Simulation summary

## Cu-doped Σ11(332)[1$\bar{1}$0] symmetric tilt grain boundary in bcc Mo, substitutional solute on the Mo site, 1.07 atoms nm⁻²
DFT (r2SCAN) results
shortest Cu-Mo distance: 2.51 Å
Bader charge of the Cu solute: -0.59 e
expansion normal to the boundary, relative to the clean one: -0.05 Å